## S6 Se2 Sn1 W3 (No. 6), ε_biax = +3% in the (001) plane, all other strains zero
GFN1-xTB (tight binding) results
calculated band gap: 0.00 eV